Calculations on Si on the Ge site (site 2 of 3) in ScGe2 (scandium germanide) (space group #15) (1 in 32) with HSE06 yield a density of states within about 0.4 eV of the Fermi energy of 0.321 states/eV per atom.
Calculations on LaCo2P2 (lanthanum cobalt phosphide) (space group #129) with SOGGA (remark: doubtful: it includes the strain energy of another functional's geometry) yield an E_f of -1.1 eV atom⁻¹.
Calculations on a (110) slab of ZnO (zinc oxide) (space group #87) (5.8 Å film) with r2SCAN yield a VBM depth below vacuum of 6.0 eV. In experiments on ZnO (P63mc), the ionisation energy is 7.92 eV.
With r2SCAN, we obtain for the (100) surface of YScCr2O8 (space group I-4m2) (6.9 Å film) a VBM depth below vacuum of 5.5 eV.
With PBEsol, we obtain for a (11-20) slab of CuGePSe (space group #160) (13.4 Å film) a work function φ of 4.9 eV.
Calculations on the (110) surface of RhPt (space group I41/amd) (6.8 Å film) with OFR2 (remark: doubtful: it includes the strain energy of another functional's geometry) yield a γ_surf of 2.4 J/m².
Calculations on Hf on the Sc site in ScZr4In intermetallic (space group #12) (1 in 6) with PBEsol yield a ΔE_sub of 0.3 eV.
With PBEsol, we obtain for O on the Cl site in cubic perovskite TlMnCl3 (1 in 18) a ΔE_sub of 0.0 eV.
With LDA, we obtain for vanadium on the Sn site in Ca2SnO4 (calcium tin oxide) (space group #74) (1 in 4) (remark: doubtful: it includes the strain energy of another functional's geometry) a ΔE_sub of -2.0 eV.
Calculations on Cd5S2Se2Te (space group #1) with r2SCAN yield a lattice parameter a of 4.326 Å, a lattice parameter b of 6.085 Å and a unit-cell parameter c of 11.46 Å.
Calculations on Co3Si2Ge2 (space group #8) with r2SCAN yield an E_f of -0.1 eV atom⁻¹.
Calculations on BaHfS3 (barium hafnium sulfide) (space group #63) with r2SCAN yield an E_f of -2.1 eV atom⁻¹.
Calculations on Sn2Pt2S7Te (space group #8) with HSE06 yield a calculated maximum gap around the Fermi energy of 1.166 eV and a calculated E_LUMO − E_HOMO of 1.166 eV.
With LDA, we obtain for the (10-10) surface of Y3RhPd2Sn3 (space group P-62m) (13.0 Å film) a density of states within about 0.2 eV of the Fermi energy of 0.554 states/eV per atom.
With LDA, we obtain for As substituting for Mn in Heusler Co2MnGa (space group Fm-3m) (25% As) a density of states within about 0.4 eV of the Fermi energy of 0.668 states/eV per atom, a spin polarization near the Fermi level of 49.36 %, a net spin magnetic moment per cell of 14.29 μB and a maximum local spin moment of 2.730 μB.
Calculations on In on the Ga site in YCu4Ga intermetallic (space group #65) (1 in 6) with HSEsol yield a density of states within about 0.4 eV of the Fermi energy of 0.366 states/eV per atom.